DFT results

| Formula | Space group | Case | Method | Remark | Result |
|---|---|---|---|---|---|
| hexagonal Co1 Fe1(11-20) slab | P-6m2, hexagonal | slab thickness = 7.5 Å | DFT-PBE | not the ground state | mean nearest-neighbour distance 2.413 Å; film thickness t from the outermost nuclear positions 6.473 Å; minimum interatomic distance 2.375 Å |
| orthorhombic C1 O4 Si1 | C2221, orthorhombic | Ga incorporated on the C sublattice, 1 in every 4 substituted | DFT-PBE | doubtful: it includes the strain energy of another functional's geometry | substitution energy 0.4 eV |
| trigonal Al3 Pt2 | P-3m1, trigonal | neutral Al-site vacancy (6-fold site), 45-atom host supercell | r2SCAN+D3(BJ) | - | DOS near EF (about ±0.4 eV) 0.207 states/eV per atom |
| tetragonal Al1 Cu1 | P4/mmm, tetragonal | Ag incorporated on the Al sublattice, 1 in every 16 substituted | DFT-PBE | - | unit-cell edge length a 2.943 Å; lattice parameter c 3.115 Å; average distance from the impurity site to the 12 nearest atoms 2.758 Å; ΔV_atom/V_atom -0.340 % |